First-principles data

orthorhombic CaPtGa4 (Cmcm, no. 63) was studied in r²SCAN, where its root-mean-square Fermi velocity equals 7.97 10⁵ m/s, its plasma frequency along a equals 5.96 eV, its plasma frequency along b equals 4.20 eV and its plasma frequency along c equals 4.96 eV.

tetragonal KNb4O6 (P4/mmm, no. 123) was studied in r²SCAN, where its root-mean-square Fermi velocity equals 4.84 10⁵ m/s.

Within a sum over the Fermi surface (r²SCAN on LDA's structure, without spin-orbit coupling), cubic Ti6IrGa (Pm-3, no. 200) is found to have a root-mean-square Fermi velocity of 1.99 10⁵ m/s, a resistivity times mean free path of 10.5 10⁻¹⁶ Ω m², a resistivity times mean free path, along the best axis of 10.5 10⁻¹⁶ Ω m², a resistivity times mean free path, along the worst axis of 10.5 10⁻¹⁶ Ω m² and a spin polarisation of the current, negative for the minority spin of 0.00 %.

hexagonal Y2IrGa3 (P63/mmc, no. 194) was studied in r²SCAN, where its root-mean-square Fermi velocity equals 4.15 10⁵ m/s, its plasma frequency along a equals 2.49 eV, its plasma frequency along b equals 2.49 eV and its plasma frequency along c equals 3.12 eV.

rhombohedral GeSbTe3 (R3m, no. 160) was studied in r²SCAN, where its root-mean-square Fermi velocity equals 6.74 10⁵ m/s, its plasma frequency along a equals 4.77 eV, its plasma frequency along b equals 4.77 eV, its plasma frequency along c equals 4.09 eV and its mean plasma frequency within the layers in r2SCAN equals 4.77 eV.

Within r²SCAN, Ti2NbPd (P4/mmm) is found to have a root-mean-square Fermi velocity of 4.53 10⁵ m/s, a plasma frequency along a of 5.49 eV, a plasma frequency along b of 5.49 eV and a plasma frequency along c of 3.94 eV.

Within r²SCAN, monoclinic FeNiAs (Pm, no. 6) is found to have a root-mean-square Fermi velocity of 1.40 10⁵ m/s, a plasma frequency along a of 0.94 eV, a plasma frequency along b of 1.12 eV and a plasma frequency along c of 1.00 eV.

orthorhombic Nb3C (Pmmn, no. 59) was studied in r²SCAN, where its root-mean-square Fermi velocity equals 4.31 10⁵ m/s.

hexagonal SrHf3N4 (P63/mmc, no. 194) was studied in r²SCAN, where its root-mean-square Fermi velocity equals 7.06 10⁵ m/s, its plasma frequency along a equals 4.90 eV, its plasma frequency along b equals 4.90 eV and its plasma frequency along c equals 3.98 eV.

orthorhombic NbSi2 (Cmcm, no. 63) was studied in r²SCAN, where its root-mean-square Fermi velocity equals 5.05 10⁵ m/s, its plasma frequency along a equals 4.31 eV, its plasma frequency along b equals 3.63 eV and its plasma frequency along c equals 4.45 eV.